B2Ba2O6Zn (R-3m, rhombohedral); HSE06 hybrid DFT; computed direct band gap: 5.66 eV; computed Eg (with SOC): 5.66 eV